Computed values

[DFT-PBEsol] Ta4Mo (#87): bulk modulus = 218 GPa
[DFT-r2SCAN] Ta2MoSi6 (#21): bulk modulus = 202 GPa
[DFT-PBEsol] NbOsAs (#216): bulk modulus = 212 GPa
[PET-OMAD-S (machine-learned potential)] CaMg4Ge3 (#123): bulk modulus = 49 GPa